DFT results

LAK on r2SCAN geometries run on amorphous In2O3, In atom (bonded to 5 O; 3.28 Å from the defect) at interstitial H (charge -1; as H on metal; nearest metals In at 1.8 Å, In at 2.0 Å, In at 3.1 Å, In at 3.2 Å and In at 3.2 Å) (remark: such values missed their lab check, which had only other elements; a learned potential made the glass; usually not the lowest form at this charge) finished: nuclear quadrupole interaction constant C_Q(¹¹⁵In) = 176 MHz
DFT (r2SCAN) run on amorphous In-Zn oxide (In:Zn = 2:1), In atom (bonded to 5 O; 3.04 Å from the defect) at interstitial H (charge -1; as a hydroxyl; nearest metals Zn at 2.3 Å, Zn at 2.4 Å, Zn at 2.7 Å, In at 2.7 Å and In at 3.0 Å) (remark: such values missed their lab check, which had only other elements; a learned potential made the glass; it may ionize in a larger cell; metals trap two of the electrons, and in HSE06 such forms are almost never as stable as charge +1) finished: nuclear quadrupole interaction constant C_Q(¹¹⁵In) = -189 MHz, asymmetry parameter η of the electric field gradient tensor = 0.46
LAK on r2SCAN geometries run on low-density amorphous InGaZnO4 (4.75 g/cm³), In atom (bonded to 6 O; 3.16 Å from the defect) at an O vacancy (charge +2; the missing O was bonded to 2 In and 1 Ga; nearest metals Ga at 2.1 Å, In at 2.3 Å, In at 3.2 Å, In at 3.2 Å and Zn at 4.0 Å) (remark: such values missed their lab check, which had only other elements; a learned potential made the glass; includes a lasting rearrangement of the glass) finished: nuclear quadrupole interaction constant C_Q(¹¹⁵In) = -280 MHz
DFT (r2SCAN) run on amorphous ternary oxide containing indium and gallium in a mole ratio of 2 to 1, In atom (bonded to 6 O; 2.55 Å from the defect) at interstitial H (charge +1; as a hydroxyl; nearest metals In at 2.3 Å, In at 2.5 Å, In at 2.8 Å, In at 2.8 Å and In at 2.8 Å) (remark: such values missed their lab check, which had only other elements; a learned potential made the glass) finished: nuclear quadrupole interaction constant C_Q(¹¹⁵In) = 231 MHz, asymmetry parameter η of the electric field gradient tensor = 0.31
HSE06 on r2SCAN geometries run on amorphous In-Ga oxide (In:Ga = 3:1), In atom (bonded to 4 O; 3.26 Å from the defect) at an O vacancy holding two H (charge +2; as one H on metal and a hydroxyl; the missing O was bonded to 2 In and 2 Ga; nearest metals Ga at 1.8 Å, In at 2.4 Å, Ga at 2.4 Å, In at 2.4 Å and Ga at 3.4 Å) (remark: such values missed their lab check, which had only other elements; a learned potential made the glass) finished: nuclear quadrupole interaction constant C_Q(¹¹⁵In) = 164 MHz
LAK on r2SCAN geometries run on amorphous ternary oxide containing indium and zinc in a mole ratio of 1 to 2, In atom (with a share of the trapped electrons; neighbours O at 2.22, 2.23 and 2.26 Å; nearest metal Zn at 2.87 Å; 4.03 Å from the defect) at an O vacancy holding one H (charge -1; as H on metal; the missing O was bonded to 4 Zn; nearest metals Zn at 1.7 Å, Zn at 1.8 Å, Zn at 2.3 Å, Zn at 3.2 Å and Zn at 3.4 Å) (remark: such values missed their lab check, which had only other elements; a learned potential made the glass; it may ionize in a larger cell; metals trap two of the electrons, and in HSE06 such forms are almost never as stable as charge +1; includes a lasting rearrangement of the glass; the sign means little, as η is near 1) finished: nuclear quadrupole interaction constant C_Q(¹¹⁵In) = -247 MHz, asymmetry parameter η of the electric field gradient tensor = 0.86
DFT (r2SCAN) run on amorphous oxide with a metal composition of In:Ga:Zn = 10:1:1, In atom (bonded to 6 O; 3.29 Å from the defect) at an O vacancy (charge +2; the missing O was bonded to 3 In; nearest metals In at 1.8 Å, In at 2.4 Å, In at 2.5 Å, In at 3.2 Å and In at 3.3 Å) (remark: such values missed their lab check, which had only other elements; a learned potential made the glass; the sign means little, as η is near 1) finished: nuclear quadrupole interaction constant C_Q(¹¹⁵In) = 91 MHz, asymmetry parameter η of the electric field gradient tensor = 0.97
LAK on r2SCAN geometries run on amorphous ternary oxide containing indium and gallium in a mole ratio of 1 to 5, In atom (bonded to 5 O and 1 H; to 5 O without the defect; 2.33 Å from the defect) at an O vacancy holding two H (charge 0; as two H on metals; the missing O was bonded to 1 In and 2 Ga; nearest metals Ga at 2.0 Å, In at 2.0 Å, Ga at 2.4 Å, Ga at 3.0 Å and Ga at 3.2 Å) (remark: such values missed their lab check, which had only other elements; a learned potential made the glass) finished: nuclear quadrupole interaction constant C_Q(¹¹⁵In) = -265 MHz
DFT (r2SCAN) run on amorphous ternary oxide containing indium and gallium in a mole ratio of 1 to 1, In atom (bonded to 5 O at 2.04 to 2.25 Å), defect-free, quenched sample 8 (remark: such values missed their lab check, which had only other elements; a learned potential made the glass) finished: nuclear quadrupole interaction constant C_Q(¹¹⁵In) = 374 MHz, asymmetry parameter η of the electric field gradient tensor = 0.41
DFT (r2SCAN) run on amorphous ternary oxide containing indium and gallium in a mole ratio of 1 to 2, In atom (bonded to 6 O; 3.65 Å from the defect) at interstitial H (charge +1; as a hydroxyl; nearest metals Ga at 2.4 Å, Ga at 2.4 Å, Ga at 3.0 Å, Ga at 3.1 Å and In at 3.4 Å) (remark: such values missed their lab check, which had only other elements; a learned potential made the glass; the sign means little, as η is near 1) finished: nuclear quadrupole interaction constant C_Q(¹¹⁵In) = -227 MHz, asymmetry parameter η of the electric field gradient tensor = 1
DFT (r2SCAN) run on amorphous In-Ga-Zn oxide (In:Ga:Zn = 2:1:1), In atom (bonded to 6 O; 3.95 Å from the defect) at an O vacancy with one H 2.1 Å away (charge -1; as H on metal; the missing O was bonded to 2 In and 1 Ga; the metals nearest to the vacant site are Ga at 1.5 Å, In at 1.7 Å, In at 2.3 Å, Ga at 3.8 Å and In at 3.9 Å) (remark: such values missed their lab check, which had only other elements; a learned potential made the glass; metals trap two of the electrons, and in HSE06 such forms are almost never as stable as charge +1) finished: nuclear quadrupole interaction constant C_Q(¹¹⁵In) = 108 MHz, asymmetry parameter η of the electric field gradient tensor = 0.31
LAK on r2SCAN geometries run on amorphous oxide with a metal composition of In:Ga:Zn = 4:1:1, In atom (neighbours O at 2.02, 2.04, 2.16 and 2.38 Å; H at 1.78 Å; nearest metal Zn at 3.11 Å; 1.78 Å from the defect) at an O vacancy holding two H (charge 0; as two H on metals; the missing O was bonded to 3 In; nearest metals In at 2.1 Å, In at 2.2 Å, In at 2.2 Å, In at 3.0 Å and In at 3.4 Å) (remark: such values missed their lab check, which had only other elements; a learned potential made the glass) finished: nuclear quadrupole interaction constant C_Q(¹¹⁵In) = -267 MHz, asymmetry parameter η of the electric field gradient tensor = 0.81
LAK on r2SCAN geometries run on amorphous ternary oxide containing indium and zinc in a mole ratio of 1 to 1, In atom (bonded to 5 O; 3.65 Å from the defect) at an O vacancy (charge +2; the missing O was bonded to 2 In and 2 Zn; nearest metals In at 2.2 Å, Zn at 2.3 Å, Zn at 2.5 Å, In at 2.7 Å and Zn at 2.9 Å) (remark: such values missed their lab check, which had only other elements; a learned potential made the glass; includes a lasting rearrangement of the glass) finished: nuclear quadrupole interaction constant C_Q(¹¹⁵In) = 340 MHz
HSE06 on r2SCAN geometries run on amorphous ternary oxide containing indium and zinc in a mole ratio of 5 to 1, In atom (bonded to 6 O at 2.13 to 2.29 Å), defect-free, quenched sample 5 (remark: such values missed their lab check, which had only other elements; a learned potential made the glass) finished: nuclear quadrupole interaction constant C_Q(¹¹⁵In) = 133 MHz
HSE06 on r2SCAN geometries run on amorphous oxide with a metal composition of In:Ga:Zn = 5:1:6, In atom (bonded to 5 O and 1 H; to 6 O without the defect; 2.08 Å from the defect) at an O vacancy with one H 2.5 Å away (charge -1; as H on metal; the missing O was bonded to 3 In; the metals nearest to the vacant site are In at 1.9 Å, In at 2.2 Å, In at 2.4 Å, In at 2.5 Å and Ga at 3.6 Å) (remark: such values missed their lab check, which had only other elements; a learned potential made the glass; it may ionize in a larger cell; metals trap two of the electrons, and in HSE06 such forms are almost never as stable as charge +1; includes a lasting rearrangement of the glass) finished: nuclear quadrupole interaction constant C_Q(¹¹⁵In) = 260 MHz
DFT (r2SCAN) run on amorphous oxide with a metal composition of In:Ga:Zn = 1:1:2, In atom (bonded to 5 O; 2.70 Å from the defect) at interstitial H (charge +1; as a hydroxyl; nearest metals Ga at 2.5 Å, Zn at 2.6 Å, Ga at 2.7 Å, In at 2.7 Å and In at 2.8 Å) (remark: such values missed their lab check, which had only other elements; a learned potential made the glass; includes a lasting rearrangement of the glass) finished: nuclear quadrupole interaction constant C_Q(¹¹⁵In) = 299 MHz, asymmetry parameter η of the electric field gradient tensor = 0.57